Calculated properties

When Co1 Ni1 Pt1 (#11) is calculated with r2SCAN meta-GGA, the E_f is 0.0 eV per atom.
When Cu1 Rh6 Zn5 (#71) is calculated with r2SCAN meta-GGA, the bulk modulus is 198 GPa.
When Cl6 Mg1 Na1 V1 (#163) is calculated with r2SCAN+U, the principal component of the electric field gradient at the sodium site is -0.23 ×10²¹ V/m², the EFG asymmetry parameter η at the Na site is 0.00, the abs(CQ) for Na is 0.569 MHz, the frequency of the uppermost Na NQR line is 0.284 MHz, the principal component of the electric field gradient at the magnesium site is 0.20 ×10²¹ V/m² and the EFG asymmetry parameter η at the Mg site is 0.00.
We ran r2SCAN+rVV10 on C11H19NO (P21) and found that its energy above the convex hull is 124 meV atom⁻¹, its E_coh per atom is 4.44 eV per atom and its density ρ is 1.24 g/cm^3.